First-principles data

At the PET-OMat-S (machine-learned potential) level, a neutral N interstitial in Y8NSe3S3 (R-3m) (30-atom cell, from the pure elements) shows a formation energy of -1.75 eV.
According to r²SCAN, the (100) Sn<sub>4</sub>AuSb<sub>2</sub> surface (C2/m, monoclinic) (film 5.9 angstroms in thickness) has a work function of 4.39 eV.